Sc5In2N7 in I4/mmm, -1% biaxial strain in the (110) plane
functional: DFT-PBE
energy difference ΔE with respect to the unstrained lattice: 2.951 meV/atom
avg. in-plane stress (+ = tension): -3.837 GPa

AuGaSTe in R3m
functional: PET-OMAD-S (machine-learned potential)
average volume per atom: 25 Å^3/atom